crystal, space group, case, method, remark, result
Hf3RhCo2Al3, P31m, -, r²SCAN, -, density of states within about 0.4 eV of the Fermi level 0.625 states/eV per atom
Cr3Fe2Ir4, Immm, -, DFT-LDA, not the ground state; doubtful, density of states within about 0.4 eV of the Fermi level 1.212 states/eV per atom; spin polarisation near the Fermi level -14.68 %; largest spin moment on one atom 2.206 μB
LaZrNi8B2, P6/mmm, "neutral La antisite on the Ni site (6-fold site), calculated in a cell of 36 atoms", rMS-RPBEl, -, density of states within about 0.4 eV of the Fermi level 0.555 states/eV per atom
Ta5Ru3, P4/mmm, "Hf substitutional on Ta (site 3 of 3), 1 of 20 replaced", BEEF-vdW, -, density of states within about 0.4 eV of the Fermi level 0.908 states/eV per atom
alpha-Sn, Fd-3m, "Fe substituting for Sn, 12.5% Fe", BLYP, -, density of states within about 0.4 eV of the Fermi level 0.680 states/eV per atom; spin polarisation near the Fermi level -24.56 %; net spin moment of the cell 2.943 μB; largest spin moment on one atom 2.800 μB
NbW3Mo2, P4/mmm, "neutral Mo vacancy, calculated in a cell of 24 atoms", GGA-PBEsol, -, density of states within about 0.4 eV of the Fermi level 0.591 states/eV per atom
Ta2C, Pnma, -, HSE, -, density of states within about 0.4 eV of the Fermi level 0.171 states/eV per atom; shear modulus (Hill average) 171.3 GPa; Young's modulus (Hill average) 427.2 GPa; Poisson's ratio (Hill average) 0.247; longitudinal speed of sound in a polycrystal 5.811 km/s; transverse speed of sound in a polycrystal 3.368 km/s
BaCaZn2Ga2, P-3m1, "Cd substitutional on Ga, 1 of 8 replaced", DFT-LDA, -, density of states within about 0.4 eV of the Fermi level 0.542 states/eV per atom
Ru2GaP, P4/mmm, "neutral Ru vacancy, calculated in a cell of 32 atoms", HLE17, "doubtful: the average over energy may be far from the value at the Fermi level itself, and can even change the other way", density of states within about 0.4 eV of the Fermi level 0.350 states/eV per atom
RuIrO4, Cmmm, "neutral O vacancy (next to 2 Ir and 1 Ru), 24-atom cell", optB86b-vdW, -, density of states within about 0.4 eV of the Fermi level 0.559 states/eV per atom
UIrSi3, I4mm, "neutral Si antisite on the Ir site, calculated in a cell of 25 atoms", PBEsol+SOC, doubtful, "density of states within about 0.4 eV of the Fermi level 1.203 states/eV per atom; net spin moment of the cell 6.981 μB; largest spin moment on one atom 1.421 μB; largest orbital moment on one atom, in size 1.609 μB"
La2Pd3IrSn4, C222, "In substitutional on Pd (4-fold site), 1 of 9 replaced", GGA-PBEsol, -, density of states within about 0.4 eV of the Fermi level 0.562 states/eV per atom
CoPdNi2, Cm, "neutral Ni antisite on the Co site, calculated in a cell of 36 atoms", SOGGA, -, density of states within about 0.4 eV of the Fermi level 1.292 states/eV per atom; spin polarisation near the Fermi level -64.25 %; net spin moment of the cell 28.58 μB; largest spin moment on one atom 1.800 μB
Pt4Ag, I4/m, -, r²SCAN, -, density of states within about 0.4 eV of the Fermi level 1.034 states/eV per atom; shear modulus (Hill average) 51.42 GPa; Young's modulus (Hill average) 143.3 GPa; elastic constant C11 272.4 GPa; elastic constant C12 168.3 GPa; elastic constant C13 221.6 GPa
IrAl3, P63/mmc, "In substitutional on Ir, 12.5% In doping", HSE12s+SOC, -, density of states within about 0.4 eV of the Fermi level 0.171 states/eV per atom
WCo2Pt, I-4m2, "neutral Co vacancy (site 2 of 2), calculated in a cell of 36 atoms", r²SCAN, -, density of states within about 0.4 eV of the Fermi level 0.647 states/eV per atom; spin polarisation near the Fermi level -4.88 %; net spin moment of the cell 21.7 μB; largest spin moment on one atom 1.663 μB